| Compound | Symmetry | System | Method | Remark | Result |
|---|---|---|---|---|---|
| Mo₃Al₂C | P4₁32, #213 | Pt_Al center, 12.5% Pt substitution | r²SCAN | doubtful: the cells may differ in a second way, such as a distortion that only some of them made, so their differences needn't come from the stated change | density of states within about 0.4 eV of the Fermi energy 0.581 states/eV per atom |
| TiTaCr₄ | F4̄3m, #216 | Nb_Ti center, 1/4 substitution | r²SCAN | - | lattice parameter a 6.869 Å; average of the 16 shortest interatomic distances from the doping site 2.892 Å; ΔV_atom/V_atom 0.524 % |
| Na₂AgAuPb₂Se₄ | P1̄, #2 | - | r²SCAN | - | effective mass of electrons 0.32 m_e |
| MgAgSn | I4/mmm, #139 | Pd_Ag center, 1/10 substitution | r²SCAN | - | lattice parameter a 3.222 Å; length of lattice vector c 24.80 Å; average of the 8 shortest interatomic distances from the doping site 2.780 Å; ΔV_atom/V_atom -0.584 % |
| NiCuAl(010) surface | Cmcm, #63 | thickness t = 5.9 Å | N12 | doubtful: it includes the strain energy of another functional's geometry | E_surf 2.12 J/m2 |
| Zr₃SiC | Cmcm, #63 | - | HSE | - | ΔEf -0.92 eV per atom |
| Zr2NiGe2 | C2/m | - | HSE | - | density of states within about 0.4 eV of the Fermi energy 0.373 states/eV per atom |
| ScAlO₃ (scandium aluminate) | - | (010) surface slab, roughly 8 angstroms thick, using the ordered phase's crystallographic axes, outermost scandium atoms replaced by indium | r²SCAN | - | theoretical direct band gap 2.129 eV |
| Gd2B3C2 | Cmmm | (100) surface, 8.5 Å film | HSE | - | magnetic moment 2.12 μB/atom |
| GaB₃N₃P(112̄0) surface | P3m1, #156 | thickness t = 5.8 Å | HSE12s | - | VBM depth below vacuum 5.27 eV |
| Ba3Ga2Al3 | P63/mmc | K substituting for Ba (14-fold site), 1 in 12 | GGA-PBEsol | - | substitution energy 1.33 eV |
| Hf₃Co₆B₃Si₂Ge | Fmm2, #42 | - | r²SCAN+rVV10 | - | cell volume per atom 11.6 Å³/atom |
| LaYCo2 | C2 | Ir substituting for Co (site 1 of 2), 1 in 14 | vdW-DF-cx | - | density of states within about 0.4 eV of the Fermi energy 1.227 states/eV per atom |
| Hf₄ZnC₂Sb | P6̄m2, #187 | Nb_Hf center (site 1 of 2), 1/16 substitution | SOGGA | - | substitution energy 0.60 eV |
| FeAl (iron monoaluminide) | Imma, #74 | (010)-oriented surface, thickness t = 8.0 Å | HSE | doubtful: it includes the strain energy of another functional's geometry | E_surf 1.66 J/m2 |
| Sn₅Ge₇ | P3, #143 | Bi_Sn center (next to 1 Ge and 3 Sn), 1/15 substitution | HSE | - | density of states within about 0.4 eV of the Fermi energy 0.165 states/eV per atom |
| Y₂PtSi | - | (001) surface slab, roughly 7 angstroms thick, using the ordered phase's crystallographic axes, outermost yttrium atoms replaced by scandium | HSE | - | WF 3.17 eV |
| AuCu₂InSn₄ | P3̄m1, #164 | - | GGA-PBEsol | - | density of states within about 0.2 eV of the Fermi energy 0.436 states/eV per atom; polycrystalline shear modulus in the Voigt-Reuss-Hill approximation 22.13 GPa; Young's modulus (Voigt–Reuss–Hill average) 60.45 GPa; single-crystal elastic constant C11 101.9 GPa; single-crystal elastic constant C12 63.60 GPa; single-crystal elastic constant C13 58.86 GPa |
| L12 trinickel aluminide(311) surface | - | thickness t = 6.4 Å | HSE | - | magnetic moment 0.41 μB/atom |
| TiPt₂SSe₅ | P3m1, #156 | v_Se⁰ center (site 2 of 5), 36-atom cell, chemical potentials of the pure elements | optPBE-vdW | doubtful: it includes the strain energy of another functional's geometry | E_f 1.44 eV |
| Ag₃GeS₄ | I4̄2m, #121 | Heᵢ⁰ center, 32-atom host supercell | HSE | - | density of states within about 0.4 eV of the Fermi energy 0.480 states/eV per atom |
| Cd₂SnS₂Se | P3m1, #156 | Cl_Se center, 1/4 substitution | r²SCAN | - | lattice parameter a 3.993 Å; length of lattice vector c 9.878 Å; average of the 6 shortest interatomic distances from the doping site 2.977 Å; ΔV_atom/V_atom 0.603 % |
| AgCd₂GaS₄(100) surface | I4̄2m, #121 | thickness t = 14.4 Å | r²SCAN | - | E_surf 0.69 J/m2 |
| NbVMoSi₂ | Cmmm, #65 | - | DFT-LDA | - | density of states within about 0.4 eV of the Fermi energy 0.748 states/eV per atom |